Simulation summary

Calculations on a sheet of Sn2S3Se with rVV10 yield a formation enthalpy of -0.34 eV atom⁻¹.
Calculations on AlInO3 (R3c) with MS2 (remark: doubtful: it includes the strain energy of another functional's geometry) yield a formation enthalpy of -2.45 eV atom⁻¹.
With PET-OMat-S (machine-learned potential), we obtain for Al2PdLi (Fm-3m) a formation enthalpy of -0.65 eV atom⁻¹.
With PBE+D3(BJ), we obtain for CaIn2Se4 (I-42m) (remark: doubtful: it includes the strain energy of another functional's geometry) a formation enthalpy of -0.83 eV atom⁻¹.